Calculated properties

r²SCAN+rVV10//rev-vdW-DF2 gives the reaction SiHF2* → SiHF* + F* on Si-terminated Mo5Si3(110) (remark: not checked against measurements) a surface reaction energy ΔE, each adsorbate in its own cell of 0.74 eV.
optB88-vdW//rev-vdW-DF2 gives the surface step ZrCl4* + AlI3* → AlClI3* + ZrCl3* at the Al-terminated (110) facet of D0_23-type ZrAl3 (remark: this method puts whole depositions too far uphill) a surface reaction energy ΔE, each adsorbate in its own cell of 1.46 eV.
RPBE//rev-vdW-DF2 gives surface decomposition of CH3CCHC* to CH2CCHC* + H* on the Al termination of Ni2Al3(10-11) (remark: not checked against measurements) a surface reaction energy ΔE, each adsorbate in its own cell of 0.36 eV.
rev-vdW-DF2 gives cyclo[CCCH2CH2CCHCH2CH2]_ad + O_ad → cyclo[CCCH2CH2CCCH2CH2]_ad + OH_ad on the (100) surface of Ir (remark: not checked against measurements) a surface reaction energy ΔE, each adsorbate in its own cell of -0.59 eV.
rev-vdW-DF2//r²SCAN+rVV10 gives the etch step (*Si)2SnF2 → the surface without it + SnF2(g) (SnF2 leaving; once the site has reacted with 1 F2; Sn in place of the reacting Si atom) on F-Si(100) surface (2×1, 1 F on each dimer atom) (in-plane cell area of 1.18 nm²) (remark: not checked against measurements; the product is barely a minimum) an E(adsorbed products) − E(reactants), before desorption of 0.78 eV.
optB88-vdW//rev-vdW-DF2 predicts that the dissociation of adsorbed Si3H8 into adsorbed SiH3SiHSiH3 and adsorbed H on the Si-terminated (011) surface of PtSi (b < a < c setting) precovered with 6.3 Cl per nm² (A = 1.58 nm²) (remark: not checked against measurements; the surface itself rearranges) has a surface reaction energy ΔE, each adsorbate in its own cell of 0.27 eV.
HSE06-D3(BJ)//r²SCAN+rVV10 predicts that the ligand transfer F* + HCOOH → HCOO* + HF, which hands HCOO to a top In atom (originally bonded to 3 O and 3 F) on fluorinated (111)-oriented slab of bixbyite In2O3 with 3.4 × 10¹⁴ fluorine atoms per cm² (cell area 1.78 nm²) (remark: not checked against measurements; the ligand ends on another atom) has a reaction energy at infinite separation of both reactants and products of -0.65 eV.
optB88-vdW//rev-vdW-DF2 gives the reaction CHOH* → CH* + OH* on Sc/Si-terminated ScSi(010) (axes c < a < b) (remark: not checked against measurements) a surface reaction energy ΔE, each adsorbate in its own cell of -2.20 eV.